DFT results

Compound	System	Functional	Remark	O K-edge XANES onset energy at σ = 0.25 Mb [eV]	O K-edge XAS centroid (528–548 eV) [eV]	E_peak (O K-edge XAS, peak 1 of 4) [eV]	Photon energy of O K-edge absorption peak 2 of 4 [eV]	O K-edge XAS peak energy E_peak (3rd of 4) [eV]	Photon energy of the 4th of 4 absorption maxima at the oxygen K edge [eV]
reduced-density amorphous InGaZnO₄ (ρ = 4.75 g cm⁻³)	O atom (neighbours Ga at 1.82 Å (which has 4 O), Ga at 1.85 Å (4 O), In at 2.15 Å (5 O); 3.75 Å from the defect) at an O vacancy (charge +2; the missing O was bonded to 1 In, 1 Ga and 2 Zn; nearest metals Zn at 1.9 Å, Ga at 2.2 Å, In at 2.6 Å, Zn at 2.7 Å and Zn at 3.0 Å), 1 eV broadening, energies calibrated against the measured ZnO peak	r2SCAN with half a core hole	such values missed their lab check; a learned potential made the glass; includes a lasting rearrangement of the glass	532.28	539.35	537.6	539.4	542.5	547.0